DFT results

Formula, Symmetry, Case, Theory, Remark, ΔE_sub [eV]
BaCaZnSb2, Cmc2_1, "Te atom occupying a Sb lattice site (Te_Sb) (8-fold site), on 1 of 12 sublattice sites", PET-OMat-S (machine-learned potential), -, -0.70
K2HgTe2, Ibam, "Sb substituting for Te, 1 in 12", SevenNet-0 (machine-learned potential), -, 1.19
scheelite-type SrCrO4, -, "Mo atom occupying a Cr lattice site (Mo_Cr), on 1 of 4 sublattice sites", r2SCAN+rVV10, -, -1.23
PdCu4Sb, F-43m, "Pt atom occupying a Cu lattice site (Pt_Cu), on 1 of 16 sublattice sites", r²SCAN, -, -0.21
CoAuSn6, R-3, "Al atom occupying a Co lattice site (Al_Co), on 1 of 4 sublattice sites", r2SCAN-L, doubtful: it includes the strain energy of another functional's geometry, 0.49
Ba10Bi4O3, I4/mmm, "In atom occupying a Bi lattice site (In_Bi) (9-fold site), on 1 of 8 sublattice sites", r²SCAN, -, 1.46
Sr4IrO6, R-3c, "Sn atom occupying an Ir lattice site (Sn_Ir), on 1 of 4 sublattice sites", MS0, doubtful: it includes the strain energy of another functional's geometry, -3.02
Cu2Ga2S3Te, C2, "Pb atom occupying a Ga lattice site (Pb_Ga), on 1 of 8 sublattice sites", r2SCAN+rVV10, doubtful: it includes the strain energy of another functional's geometry, 1.63
Ga2AlBN4, P-42m, "Ge substituting for B, 1 in 4", PET-OMAD-S (machine-learned potential), -, 1.05
Ga4N2AsSb, P-4m2, "Te atom occupying a Sb lattice site (Te_Sb), on 1 of 4 sublattice sites", GGA-PBEsol, doubtful, -0.13
TaPt2, I4/mmm, "Co atom occupying a Pt lattice site (Co_Pt), on 1 of 18 sublattice sites", HSE06, -, 1.98
delafossite CuAlO2, R-3m, "Bi substituting for Cu, 1 in 13", SevenNet-l3i5 (machine-learned potential), -, 1.46
PtPd3Ni4Si8, Pm, "Co atom occupying a Ni lattice site (Co_Ni) (10-fold site), on 1 of 8 sublattice sites", GGA-PBEsol, -, -0.24
SnTe2, P6_3mc, "Bi atom occupying a Sn lattice site (Bi_Sn), on 1 of 8 sublattice sites", LDA, doubtful: it includes the strain energy of another functional's geometry, 0.07
SnGe3Se8, C2, "P atom occupying a Se lattice site (P_Se) (site 4 of 4), on 1 of 24 sublattice sites", r²SCAN, -, 1.61
chalcopyrite MgGeP2, -, "In atom occupying a Mg lattice site (In_Mg), on 1 of 10 sublattice sites", MACE-MPA-0 (machine-learned potential), -, 1.17
A-site-ordered perovskite CaMn3V4O12, -, "Se atom occupying an O lattice site (Se_O), on 1 of 24 sublattice sites", SOGGA, doubtful: it includes the strain energy of another functional's geometry, 5.74
InSnSb2, R-3m, "Mg substituting for In, 1 in 7", r²SCAN, -, -0.20
stibnite Sb2S3, -, "Ge atom occupying a Sb lattice site (Ge_Sb) (3-fold site), on 1 of 16 sublattice sites", BEEF-vdW, doubtful: it includes the strain energy of another functional's geometry, 0.75
Cu5Sb, C2/m, "Bi atom occupying a Sb lattice site (Bi_Sb), on 1 of 6 sublattice sites", r²SCAN, -, 0.78
CoPtSe4, -, "Ga atom occupying a Co lattice site (Ga_Co) in a sheet, on 1 of 6 sublattice sites", GGA-PBEsol, -, -0.24
MgCu2SiS4, Pmn21, "Hf substituting for Mg, 1 in 4", GGA-PBEsol, -, 2.19
purple gold (AuAl2), -, "Ni atom occupying an Al lattice site (Ni_Al), on 1 of 16 sublattice sites", PET-OMat-S (machine-learned potential), -, 1.06
Ni13Au3, Amm2, "Pt substituting for Au (next to 2 Au and 10 Ni), 1 in 6", LDA, doubtful: it includes the strain energy of another functional's geometry, -0.70